When Cd on Ti's site in tetragonal SrTiO3 (space group I4/mcm) (net spin 0 μB at charge 0 and 1 μB at charge -1) is calculated with DD-r2SCAN (remark: one charge is never the lowest (negative U); depends on the cell's size; may include a distortion of the host itself), the total mass-weighted distortion ΔQ (0/-1) is 6.59 amu^½ Å and the ΔR$_{max}$ between charge states 0 and -1 is 0.59 angstrom.
When B on Si's site next to Si on N's site in β-Si3N4 (space group P63/m) (on the N site with 3 Si neighbours at a mean 1.74 Å, net spin 1 μB at charge -1 and 0 μB at charge -2, in a metastable form at charge -1) is calculated with DD-r2SCAN (remark: one charge is never the lowest (negative U); the same atoms are lower as another defect), the total mass-weighted distortion ΔQ (-1/-2) is 2.58 amu^½ Å and the ΔR$_{max}$ between charge states -1 and -2 is 0.42 angstrom.
We ran r²SCAN on Be at the Ga position next to a vacant Ga site (BeGa–VGa) in hexagonal GaN (total magnetization (μB): 3 for q = -1, 2 for q = -2, metastable minimum for q = -2) (remark: the spin is unsure) and found that its total mass-weighted distortion ΔQ (-1/-2) is 1.32 amu^½ Å and its ΔR$_{max}$ between charge states -1 and -2 is 0.08 angstrom.
When N at the O position next to Zn on the Ga site (NO–ZnGa) in monoclinic InGaZnO$_{4}$ (space group P2/m, monoclinic) (ordered cation arrangement, at the O site with 2 Ga and 2 Zn nearest neighbours, mean distance 1.99 Å, net magnetization 2 μB in charge state +2 and 1 μB in charge state +1, metastable structure in charge state +2) is calculated with DD-r2SCAN (remark: one charge is never the lowest (negative U)), the total mass-weighted distortion ΔQ (+2/+1) is 4.64 amu^½ Å and the ΔR$_{max}$ between charge states +2 and +1 is 0.39 angstrom.